compound	symmetry	case	theory	remark	result	measured
NbSn$_{4}$S$_{8}$Se$_{2}$	P3m1	-	r²SCAN+rVV10	-	density ρ 4.746 g/cc; mean NN distance 2.571 Å; a-axis length 3.637 Å; c 29.99 Å; mean distance d$_{avg}$ of the 6 nearest atoms from the Nb site 2.580 Å	-
BaSrLaNbO$_{6}$	Cm	-	hybrid DFT (HSE06)	-	density ρ 5.908 g/cc; mean NN distance 2.149 Å; a-axis length 10.33 Å; b-axis lattice constant 6.025 Å; c 6.070 Å; conventional unit cell angle β 124.7 deg	-
SbOBr$_{3}$	C2/m	-	r²SCAN+D3(BJ)	-	density ρ 4.788 g/cc; mean NN distance 2.319 Å; a-axis length 13.41 Å; b-axis lattice constant 3.828 Å; c 11.66 Å; conventional unit cell angle β 118.9 deg	-
Ba$_{2}$Au$_{6}$MgTl$_{5}$	Pm	-	DFT (r2SCAN)	-	density ρ 11.46 g/cc; mean NN distance 2.922 Å; a-axis length 8.265 Å; b-axis lattice constant 4.695 Å; c 9.344 Å; conventional unit cell angle β 90.16 deg	-
ScMnPb	P4/nmm	-	DFT (PBEsol)	-	density ρ 8.626 g/cc; mean NN distance 2.812 Å; a-axis length 4.107 Å; c 7.008 Å; mean distance d$_{avg}$ of the 9 nearest atoms from the Pb site 2.862 Å	-
CoRu2Sb	Fm-3m	-	DFT (PBEsol)	-	density ρ 11.19 g/cc; mean NN distance 2.642 Å; a-axis length 6.103 Å; mean distance d$_{avg}$ of the 8 nearest atoms from the Co site 2.642 Å	-
Y$_{2}$ScInN$_{4}$	I$\bar{4}$m2	-	DFT (r2SCAN)	-	density ρ 6.081 g/cc; mean NN distance 2.326 Å; a-axis length 4.775 Å; c 9.428 Å; mean distance d$_{avg}$ of the 2 nearest atoms from the In site 2.358 Å	-
VCu8	I4/mmm	-	DFT (r2SCAN)	not the ground state	density ρ 8.659 g/cc; mean NN distance 2.511 Å; a-axis length 7.615 Å; c 3.699 Å; mean distance d$_{avg}$ of the 12 nearest atoms from the Cu site 2.562 Å	-
Si$_{2}$BGe	C2/m	-	DFT (r2SCAN)	doubtful: a label or description may not fit the structure that was computed	density ρ 3.274 g/cc; mean NN distance 2.182 Å; mean distance d$_{avg}$ of the 4 nearest atoms from the B site 2.083 Å	-
Zn$_{2}$SbTi$_{3}$O$_{8}$	R$\bar{3}$m	-	DFT (r2SCAN)	-	density ρ 5.407 g/cc; mean NN distance 2.029 Å; a-axis length 5.858 Å; c 16.25 Å; mean distance d$_{avg}$ of the 6 nearest atoms from the Ti site 2.054 Å	-
BaPtGe	P213	-2% biaxial strain in the (001) plane	DFT (r2SCAN)	-	density ρ 8.723 g/cc; mean NN distance 2.684 Å; minimum distance from Ge to its nearest neighbors 2.430 Å; maximum first-shell bond length around germanium 2.434 Å; (001) out-of-plane strain 2.577 %	-
CuAgF$_{2}$	Pmma	-	DFT (r2SCAN)	-	density ρ 6.970 g/cc; mean NN distance 2.352 Å; a-axis length 6.538 Å; b-axis lattice constant 2.996 Å; c 5.094 Å; mean distance d$_{avg}$ of the 6 nearest atoms from the Cu site 2.368 Å	-
Hf$_{4}$Si$_{2}$CN	P$\bar{3}$m1	-	DFT (r2SCAN)	-	density ρ 10.94 g/cc; mean NN distance 2.389 Å; a-axis length 3.237 Å; c 13.31 Å; mean distance d$_{avg}$ of the 3 nearest atoms from the Hf site 2.260 Å	-
Sr3In2Cu2O5Se2	I4/mmm	-	DFT (r2SCAN)	-	density ρ 6.069 g/cc; mean NN distance 2.341 Å; a-axis length 4.168 Å; c 27.02 Å; mean distance d$_{avg}$ of the 5 nearest atoms from the In site 2.096 Å	-
C$_{22}$H$_{25}$Br$_{2}$NO$_{2}$S$_{2}$Pb	P$\bar{1}$	-	rVV10	-	density ρ 2.012 g/cc; mean NN distance 1.224 Å; a-axis length 9.216 Å; b-axis lattice constant 9.243 Å; c 15.96 Å; mean distance d$_{avg}$ of the 4 nearest atoms from the Pb site 2.254 Å	-
YGeNO$_{2}$	Imma	-	DFT (r2SCAN)	-	density ρ 6.404 g/cc; mean NN distance 1.998 Å; a-axis length 5.313 Å; b-axis lattice constant 7.412 Å; c 5.466 Å; mean distance d$_{avg}$ of the 5 nearest atoms from the Y site 2.367 Å	-
ordered InAs$_{0.25}$Sb$_{0.75}$	Pc	-	DFT (r2SCAN)	-	density ρ 5.574 g/cc; mean NN distance 2.742 Å; a-axis length 7.890 Å; b-axis lattice constant 9.134 Å; c 7.880 Å; conventional unit cell angle β 109.3 deg	-
carbon dioxide (CO$_{2}$)	Fm$\bar{3}$m	-	r²SCAN+rVV10	-	density ρ 3.320 g/cc; mean NN distance 1.926 Å; minimum nearest-neighbour distance for C 1.926 Å	CO2 (solid, Pa-3): density = 1.563 g/cm³ (dry ice)
Zn$_{2}$La	Fd$\bar{3}$m	-	DFT (PBEsol)	-	density ρ 7.416 g/cc; mean NN distance 2.934 Å; a-axis length 7.846 Å; mean distance d$_{avg}$ of the 16 nearest atoms from the La site 3.289 Å	-
Co$_{5}$Pt$_{2}$Ni	R3m	-	DFT (PBEsol)	-	density ρ 12.96 g/cc; mean NN distance 2.469 Å; a-axis length 2.593 Å; c 49.12 Å; mean distance d$_{avg}$ of the 12 nearest atoms from the Pt site 2.617 Å	-
Mg2HgZn2Te5	I-4m2	-	DFT (r2SCAN)	-	density ρ 5.296 g/cc; mean NN distance 2.721 Å; a-axis length 4.475 Å; c 31.87 Å; mean distance d$_{avg}$ of the 4 nearest atoms from the Te site 2.749 Å	-
SbS	F$\bar{4}$3m	-	rVV10	-	density ρ 3.873 g/cc; mean NN distance 2.777 Å; a-axis length 6.413 Å; minimum nearest-neighbour distance for Sb 2.777 Å	-
Ru4IrCu3Al8	Amm2	-	DFT (r2SCAN)	-	density ρ 7.901 g/cc; mean NN distance 2.539 Å; a-axis length 3.019 Å; b-axis lattice constant 5.959 Å; c 23.43 Å; mean distance d$_{avg}$ of the 8 nearest atoms from the Ir site 2.591 Å	-
TaMo2W3Al2	C2	-	DFT (r2SCAN)	-	density ρ 13.01 g/cc; mean NN distance 2.571 Å; a-axis length 7.057 Å; b-axis lattice constant 7.058 Å; c 5.015 Å; conventional unit cell angle β 90.03 deg	-
FeCo$_{2}$Rh	C2/m	-	DFT (PBEsol)	-	density ρ 9.883 g/cc; mean NN distance 2.515 Å; a-axis length 8.408 Å; b-axis lattice constant 2.571 Å; c 4.375 Å; conventional unit cell angle β 100.6 deg	-
Pt$_{10}$CuNi	P2/m	-	DFT (r2SCAN)	-	density ρ 19.18 g/cc; mean NN distance 2.658 Å; a-axis length 5.409 Å; b-axis lattice constant 4.701 Å; c 7.186 Å; conventional unit cell angle β 100.9 deg	-
Mo$_{8}$Pd	I4/mmm	-	DFT (r2SCAN)	-	density ρ 10.30 g/cc; mean NN distance 2.683 Å; a-axis length 9.429 Å; c 3.169 Å; mean distance d$_{avg}$ of the 8 nearest atoms from the Pd site 2.787 Å	-
SnW$_{3}$Se$_{5}$Te$_{3}$	P3m1	-	rVV10	-	density ρ 7.969 g/cc; mean NN distance 2.723 Å; a-axis length 3.501 Å; c 28.42 Å; mean distance d$_{avg}$ of the 6 nearest atoms from the Sn site 3.107 Å	-
TaCo$_{2}$B$_{4}$	Immm	-	DFT (PBEsol)	-	density ρ 9.787 g/cc; mean NN distance 1.927 Å; a-axis length 3.022 Å; b-axis lattice constant 3.107 Å; c 12.36 Å; mean distance d$_{avg}$ of the 7 nearest atoms from the Co site 2.139 Å	-
Ru$_{2}$Si	Fm$\bar{3}$m	-	DFT (r2SCAN)	-	density ρ 8.742 g/cc; mean NN distance 2.422 Å; a-axis length 5.593 Å; mean distance d$_{avg}$ of the 10 nearest atoms from the Ru site 2.646 Å	Ru2Si (orthorhombic, Pnma): density = 9.75 g/cm³
ordered CdS$_{0.2}$Te$_{0.8}$	Imm2	-	DFT (PBEsol)	-	density ρ 5.715 g/cc; mean NN distance 2.697 Å; a-axis length 4.498 Å; b-axis lattice constant 22.54 Å; c 6.331 Å; mean distance d$_{avg}$ of the 4 nearest atoms from the Cd site 2.757 Å	-
ZnYGaSe$_{2}$Te$_{2}$	C2	-	DFT (PBEsol)	-	density ρ 5.367 g/cc; mean NN distance 2.522 Å; a-axis length 8.704 Å; b-axis lattice constant 9.220 Å; c 6.392 Å; conventional unit cell angle β 129.8 deg	-